compound	space group	case	functional	remark	result
LaFeRhSi2	F222	-	PET-OMat-S (machine-learned potential)	-	volume 17.1 Å³ per atom
LiAgGa₂Te₄	I-4, #82	+1.2% strain applied along the [110] axis	GGA-PBEsol	without LO-TO splitting	top optical phonon 323 cm⁻¹